Calculations on orthorhombic BaPbSn2O6 [Imm2] with a calculation of effective masses (r²SCAN on HSE06's structure, without spin-orbit coupling) yield an average hole effective mass of 2.14 m₀, a m*_DOS,e of 0.27 m₀, a lightest principal electron mass of 0.27 m₀, an electron effective mass in the heaviest direction of 0.28 m₀, an energy of the next band above the CBM at the same k-point, relative to the CBM of 4.59 eV and a hole DOS mass of 6.44 m₀.
Calculations on trigonal TaMoSe3Cl [P3m1] with r²SCAN+D4, averaged at 300 K yield an average hole effective mass of 2.12 m₀.
Calculations on rhombohedral InSbSi2Te6 [R3] with r²SCAN+rVV10, averaged at 300 K yield an average hole effective mass of 0.77 m₀.
With r²SCAN+rVV10, averaged at 300 K, we obtain for monoclinic CaLu2Se4 [P2/m] an average hole effective mass of 0.71 m₀.
Calculations on orthorhombic K2CuVSe4 [Fddd] with r²SCAN, averaged at 300 K yield an average hole effective mass of 1.177 m₀.
Calculations on Li5Al3Si2P2 [P42/nmc] with a calculation of effective masses (r²SCAN on HSE06's structure, without spin-orbit coupling) yield an average hole effective mass of 0.45 m₀, a m*_DOS,e of 0.51 m₀, a lightest principal electron mass of 0.29 m₀, an electron effective mass in the heaviest direction of 0.67 m₀, an energy of the next band above the CBM at the same k-point, relative to the CBM of 0.24 eV and a hole DOS mass of 1.32 m₀.
Calculations on orthorhombic SrB4O7 [Pmn21] with r²SCAN, averaged at 300 K yield an average hole effective mass of 5.16 m₀.
With r²SCAN+rVV10, averaged at 300 K, we obtain for paraelectric LiTaO3 an average hole effective mass of 2.424 m₀.
With r²SCAN+rVV10, averaged at 300 K, we obtain for monoclinic In2TeSe2 [Cc] an average hole effective mass of 0.94 m₀.
With r²SCAN, averaged at 300 K, we obtain for orthorhombic BaSbO2Cl [Cmcm] an average hole effective mass of 3.16 m₀.
Calculations on triclinic Ca2NbN3 [P-1] with r²SCAN, averaged at 300 K yield an average hole effective mass of 0.87 m₀.
With a calculation of effective masses (r²SCAN on HSE06's structure, without spin-orbit coupling), we obtain for double perovskite Ba2CdWO6 [Fm-3m] an average hole effective mass of 0.84 m₀, a m*_DOS,e of 3.94 m₀, a lightest principal electron mass of 1.87 m₀, an electron effective mass in the heaviest direction of 1.87 m₀, an energy of the next band above the CBM at the same k-point, relative to the CBM of 0.92 eV and a hole DOS mass of 9.14 m₀.
With r²SCAN, averaged at 300 K, we obtain for SrIn2O4 [Pnma] an average hole effective mass of 4.23 m₀.
Calculations on β-Mg2P2O7 with a calculation of effective masses (r²SCAN on HSE06's structure, without spin-orbit coupling) yield an average hole effective mass of 2.63 m₀, a m*_DOS,e of 0.47 m₀, a lightest principal electron mass of 0.46 m₀, an electron effective mass in the heaviest direction of 0.51 m₀, an energy of the next band above the CBM at the same k-point, relative to the CBM of 3.46 eV and a hole DOS mass of 3.11 m₀.
Calculations on tetragonal PbO [P4/nmm] with r²SCAN, averaged at 300 K yield an average hole effective mass of 1.438 m₀.
With r²SCAN+D4, averaged at 300 K, we obtain for orthorhombic GaTeCl [Pnnm] an average hole effective mass of 0.48 m₀.